First-principles data

An O atom (bonded to C, and to Hf of the surface) of intact adsorbed CF3COOH on monoclinic HfO2 (-111) surface after fluorination (18.3 × 10¹⁴ F atoms/cm²) (0.76 nm⁻² coverage) was studied in r2SCAN ΔSCF on r2SCAN+rVV10 geometries (remark: its lab check passed, but had no case like this; the surface is metastable, as it has a lower form; a bond of the surface opens), where its core-level O 1s binding energy (from the vacuum level of the adsorbate-free surface, calibrated to one measured line) equals 539.89 eV, its core-level O 1s binding-energy shift (relative to the substrate's own line) equals 2.06 eV, its initial-state part of the O 1s shift (relative to the substrate's own line) equals 0.71 eV and its final-state (screening) part of the O 1s shift (relative to the substrate's own line) equals 1.35 eV.